ilmenite-type CuVO₃ in R3̄, #148
functional: r²SCAN
binding energy Eb of the Frohlich hole polaron: 46 meV
Fröhlich polaron binding energy Ep (electron): 34 meV

WMo3S8 in P-6m2
functional: r²SCAN
binding energy Eb of the Frohlich hole polaron: 0.5 meV
Fröhlich polaron binding energy Ep (electron): 0.4 meV

CsMgAs in P4/nmm, #129
functional: r²SCAN
binding energy Eb of the Frohlich hole polaron: 38 meV
Fröhlich polaron binding energy Ep (electron): 25 meV

BaZr(BO₃)₂ in R3̄, #148
functional: r²SCAN
binding energy Eb of the Frohlich hole polaron: 399 meV
Fröhlich polaron binding energy Ep (electron): 273 meV

Mg2CdS3 in Fdd2
functional: r²SCAN
binding energy Eb of the Frohlich hole polaron: 95 meV
Fröhlich polaron binding energy Ep (electron): 38 meV

Zn2TeSe in P-4m2
functional: r²SCAN
binding energy Eb of the Frohlich hole polaron: 16 meV
Fröhlich polaron binding energy Ep (electron): 9 meV

rhombohedral BiAlO₃
functional: r²SCAN
binding energy Eb of the Frohlich hole polaron: 227 meV
Fröhlich polaron binding energy Ep (electron): 96 meV

CuGa₃As₂Te₂ in P4̄m2, #115
functional: r²SCAN
binding energy Eb of the Frohlich hole polaron: 4 meV
Fröhlich polaron binding energy Ep (electron): 2 meV

Sc2TiO5 in Cmc21
functional: r²SCAN
binding energy Eb of the Frohlich hole polaron: 264 meV
Fröhlich polaron binding energy Ep (electron): 390 meV

SrTaF₇ in P2₁/m, #11
functional: r²SCAN
binding energy Eb of the Frohlich hole polaron: 510 meV
Fröhlich polaron binding energy Ep (electron): 783 meV

Ruddlesden-Popper Ba₂ZrO₄ in I4/mmm, #139
functional: r²SCAN
binding energy Eb of the Frohlich hole polaron: 269 meV
Fröhlich polaron binding energy Ep (electron): 167 meV

YCuSnS3 in P21/m
functional: r²SCAN
binding energy Eb of the Frohlich hole polaron: 47 meV
Fröhlich polaron binding energy Ep (electron): 50 meV

BaCuScTe3 in Cmcm
functional: r²SCAN
binding energy Eb of the Frohlich hole polaron: 17 meV
Fröhlich polaron binding energy Ep (electron): 22 meV

MgAl₂GeN₄ in I4̄2m, #121
functional: r²SCAN
binding energy Eb of the Frohlich hole polaron: 198 meV
Fröhlich polaron binding energy Ep (electron): 71 meV

Cs3MgH5 in I4/mcm
functional: r²SCAN
binding energy Eb of the Frohlich hole polaron: 217 meV
Fröhlich polaron binding energy Ep (electron): 230 meV

SbSiTe₃ in R3̄, #148
functional: r²SCAN
binding energy Eb of the Frohlich hole polaron: 15 meV
Fröhlich polaron binding energy Ep (electron): 6 meV

Ag₂AlBS₄ in I4̄, #82
functional: r²SCAN
binding energy Eb of the Frohlich hole polaron: 39 meV
Fröhlich polaron binding energy Ep (electron): 19 meV

β-GaAlO₃
functional: r²SCAN
binding energy Eb of the Frohlich hole polaron: 426 meV
Fröhlich polaron binding energy Ep (electron): 126 meV

Al4SbAs3 in P-43m
functional: r²SCAN
binding energy Eb of the Frohlich hole polaron: 11 meV
Fröhlich polaron binding energy Ep (electron): 7 meV

Ba₂ZnTeO₆ in Fm3̄m, #225
functional: r²SCAN
binding energy Eb of the Frohlich hole polaron: 228 meV
Fröhlich polaron binding energy Ep (electron): 77 meV

BeGeAsP in I212121
functional: r²SCAN
binding energy Eb of the Frohlich hole polaron: 5 meV
Fröhlich polaron binding energy Ep (electron): 5 meV

ordered In₀.₂₅Al₀.₇₅N in Cm, #8
functional: r²SCAN
binding energy Eb of the Frohlich hole polaron: 167 meV
Fröhlich polaron binding energy Ep (electron): 58 meV

SrCu₂O₂ in I4₁/amd, #141
functional: r²SCAN
binding energy Eb of the Frohlich hole polaron: 83 meV
Fröhlich polaron binding energy Ep (electron): 41 meV

BaSi6ON8 in Imm2
functional: r²SCAN
binding energy Eb of the Frohlich hole polaron: 244 meV
Fröhlich polaron binding energy Ep (electron): 161 meV